## polar orthorhombic (Pca21) ZrO<sub>2</sub> with Mg on 3.12% of the cation sites and Mo on 3.12% of the cation sites, fully relaxed at zero stress, one Zr<sub>30</sub>MgMoO<sub>64</sub> special quasirandom structure, uniform switching path that exchanges the polar and spacer layers
HSE06 on r2SCAN+rVV10 geometries results
remark: the band's highest image may be no saddle; another path to the same state is lower
calculated band gap (at the transition state): 3.69 eV